Simulation summary

At the r²SCAN level, Cd4SiS6 (space group Cc) shows a ratio of bulk to shear moduli (K/G) of 2.19, a longitudinal wave speed cL of 3.95 km s⁻¹, a transverse sound velocity of 2.11 km s⁻¹, a vm of 2.36 km s⁻¹, a TD of 245 K and a minimum phonon thermal conductivity of 0.56 W m-1 K-1.

At the r²SCAN+rVV10 level, Cs3PaNp2S6 (space group C2/m) shows a 5f orbital population per Np atom (occupied states) of 4.2, an occupied Np 5f band centre relative to EF of -1.41 eV, a 3p orbital population per S atom (occupied states) of 4.7 and an occupied S 3p band centre relative to EF of -4.15 eV.